First-principles data

[ωB97X-D3(BJ)] activated complex through which RuHF4 and SiH4 exchange ligands in the gas phase to form RuH2F3 and SiH3F, 2S+1 = 4: absolute frequency of the imaginary mode = 221 cm^-1, Ru–Si distance for the extra bond between the two reactants = 2.97 Å, Mayer bond order (MBO) of the additional Ru–Si bond linking the reactants = 0.20, q_Hirshfeld (first reactant fragment) = -0.06 e, Nα − Nβ on the first reactant fragment = 2.76
[ωB97X-D3(BJ)] the transition state of the gas-phase oxidative addition RhH(CO)3 + Si2H6 → RhH(SiH3)2(CO)3, singlet path: absolute frequency of the imaginary mode = 183 cm^-1, q_Hirshfeld (first reactant fragment) = 0.09 e
[ωB97X-D3(BJ)] activated complex through which RuH2(O)F2 and SiH4 exchange ligands in the gas phase to form RuH3(O)F and SiH3F, via the spin-singlet route: absolute frequency of the imaginary mode = 248 cm^-1, Ru–Si distance for the extra bond between the two reactants = 2.89 Å, Mayer bond order (MBO) of the additional Ru–Si bond linking the reactants = 0.21, q_Hirshfeld (first reactant fragment) = -0.04 e
[ωB97X-D3(BJ)] transition state of the gas-phase reaction Ru(cyclo[CHCHCHCHN])(EtCp) + Si(CH3)(OSiH3)3 → Ru(cyclo[CHCHCHCHN])(CH3) + Si(OSiH3)3(cyclo[C(CH2CH3)CHCHCHCH]), singlet path, step 2 of 2; second reactant: a molecular model of a methyl; surface modeled: a low-k organosilicate: absolute frequency of the imaginary mode = 122 cm^-1, Ru–Si distance for the extra bond between the two reactants = 2.73 Å, Mayer bond order (MBO) of the additional Ru–Si bond linking the reactants = 0.28, q_Hirshfeld (first reactant fragment) = 0.25 e
[ωB97X-D3(BJ)] transition state of the gas-phase ligand exchange MoCp2Cl2 + AlH3 → MoHCpCl2 + AlH2Cp, elementary reaction 1 of 2 in the spin-singlet route: absolute frequency of the imaginary mode = 302 cm^-1, q_Hirshfeld (first reactant fragment) = 0.21 e
[ωB97X-D3(BJ)] transition state of the gas-phase oxidative addition CuCp + SiH4 → CuH(SiH3)Cp, on the S = 1 surface: absolute frequency of the imaginary mode = 304 cm^-1, q_Hirshfeld (first reactant fragment) = 0.27 e, Nα − Nβ on the first reactant fragment = 1.44
[ωB97X-D3(BJ)] transition state of the gas-phase addition Mo((CH3)3CN)2(N(CH3)2)2 + CH3OH → Mo((CH3)3CNH)((CH3)3CN)(N(CH3)2)2(CH3O), via the spin-singlet route: absolute frequency of the imaginary mode = 1291 cm^-1, Mo–H distance for the extra bond between the two reactants = 2.18 Å, Mayer bond order (MBO) of the additional Mo–H bond linking the reactants = 0.13, q_Hirshfeld (first reactant fragment) = 0.16 e
[ωB97X-D3(BJ)] TS of the protolysis TaH2Br3(g) + H2(g) → TaH3Br2(g) + HBr(g), via the spin-singlet route: absolute frequency of the imaginary mode = 487 cm^-1, q_Hirshfeld (first reactant fragment) = 0.00 e
[ωB97X-D3(BJ)] the transition state of the gas-phase abstraction SiH2I2 + GeH3 → SiH2I + GeH3I, doublet path: absolute frequency of the imaginary mode = 114 cm^-1, q_Hirshfeld (first reactant fragment) = -0.08 e, Nα − Nβ on the first reactant fragment = 0.65
[ωB97X-D3(BJ)] transition state of the gas-phase ligand exchange Al(CH3CH(CH3)O)(CH3)2 + SiCl(CH3)3 → Al(CH3CH(CH3)O)(CH3)Cl + Si(CH3)4, via the spin-singlet route: absolute frequency of the imaginary mode = 235 cm^-1, q_Hirshfeld (first reactant fragment) = -0.09 e
[ωB97X-D3(BJ)] the transition state of the gas-phase protolysis Ir(acac)3 + HI → Ir(acac)2I + Hacac, singlet path; Hacac: acetylacetone (enol), acac: acetylacetonate: absolute frequency of the imaginary mode = 124 cm^-1, q_Hirshfeld (first reactant fragment) = 0.36 e
[B3LYP-D4/C-PCM] first transition structure for solution-phase (water) scission of the Zr–N linkage of Zr(OH)3–NH2, a cluster model of an oxidised zirconium nitride surface, by H3PO4, 3 further explicit waters, etchant at 1 mol/L, a path on which the metal first binds the new group; at this point: Zr-O forms: imaginary-mode frequency νi (magnitude) = 101 cm^-1, ∠(forming bond, bond to LG) = 128 deg
[B3LYP-D4/C-PCM] second transition state in the aqueous cleavage of the Zn-O bond of Zn(OH)(H2O)2-OZn(OH)(H2O)2 (a cluster model of an oxide of In, Ga, Zn or Sn, such as IGZO or ITO) by HF with H3O⁺, 3 further explicit waters, etchant at 1 mol/L, its parts already together, a path on which the metal first binds the new group; at this point: Zn-O breaks: imaginary-mode frequency νi (magnitude) = 99 cm^-1
[ωB97X-D3(BJ)] the transition state of the gas-phase ligand exchange SiH(N(CH3)2)3 + Si2H6 → SiH2(N(CH3)2)2 + CH3N(CH3)SiH2SiH3, singlet path: absolute frequency of the imaginary mode = 267 cm^-1, q_Hirshfeld (first reactant fragment) = 0.20 e
[ωB97X-D3(BJ)] transition state for the gas-phase abstraction reaction RhH(PF3)4 + Cl → Rh(PF3)4 + HCl, S = 1/2 pathway: absolute frequency of the imaginary mode = 688 cm^-1, Rh–Cl distance for the extra bond between the two reactants = 2.86 Å, Mayer bond order (MBO) of the additional Rh–Cl bond linking the reactants = 0.41, q_Hirshfeld (first reactant fragment) = 0.26 e, Nα − Nβ on the first reactant fragment = 0.67
[ωB97X-D3(BJ)] TS of the protolysis Sn(CH3)3Cl(g) + HCl(g) → Sn(CH3)2Cl2(g) + CH4(g), via the spin-singlet route: absolute frequency of the imaginary mode = 1125 cm^-1, q_Hirshfeld (first reactant fragment) = 0.20 e